Calculated properties

compound & system & method & remark & average length of the stretching bonds [Å] \\
\hline
H/Si(110) (H-capped everywhere but the reacting site) & band of the Si-H stretch of SiH bonded to two Cl and Ge (one mode per cell) at the reacting site after the step SiH2Cl2(g) → SiHCl2* + H* (at two bonded surface atoms (bare Ge and bare Ge)), cell area 1.3 nm² & rev-vdW-DF2 & the product may have lower forms & 1.487 \\
(101) surface of α-cristobalite SiO2 with 4.9 Q³ silanols/nm² & band of the Si-O stretch of O bonded to Hf and Si (mixed with the Hf-O stretch of O bonded to Hf and Si; one mode per cell) at the reacting site before the step O-HfCl3* + N2H4 → O-HfCl2(NHNH2)* + HCl (earlier: HfCl4 binds at O-H and loses Cl as HCl), cell area 1.6 nm² & DFT (PBEsol) & - & 1.629 \\